compound & case & method & remark & built-in voltage (top electron barrier minus bottom, at zero displacement field) [V] \\
\hline
short-circuited Mo(110)/ZrO2(001)/Mo(110) capacitor with a polar Pca2_1 film & 8 cation planes thick, bcc Mo strained to fit the film, abrupt single-domain model, polarization counted from cubic fluorite, with 1/2 O added and 1/2 H added for each outermost cation at its top interface & r²SCAN+rVV10 & not checked against measurements; such voltages were far off in lab checks, mostly with the wrong sign & -0.11 \\
ferroelectric Pca2_1 Hf0.5Zr0.5O2(001) film sandwiched between Ti-terminated TiN(111) electrodes under short-circuit conditions & 8 cation planes thick, ordered alloy, rock-salt TiN strained to fit the film, abrupt single-domain model, polarization counted from cubic fluorite, with Ru in place of the metal of the electrode's first plane at its top interface & RPBE on r²SCAN+rVV10 geometries & not checked against measurements; such voltages were far off in lab checks, mostly with the wrong sign & 1.11 \\
wurtzite-phase AlN (0001) layer between two grounded Ru (0001) contacts & 8 cation planes thick, hcp Ru strained to fit the film, abrupt single-domain model, with 1 N added for each outermost cation at its top interface & PBEsol on r²SCAN+rVV10 geometries & not checked against measurements; such voltages were far off in lab checks, mostly with the wrong sign & 0.08 \\